Calculated properties

compound, symmetry, system, theory, remark, result
CCrNTi, Cm, -, DFT-PBEsol, -, ΔH_f -0.86 eV per atom
In2O5Sr2, Ima2, same cell size and shape as Ba2In2O5, DFT-PBEsol, doubtful, m_h* (harmonic average over directions) 0.740 m₀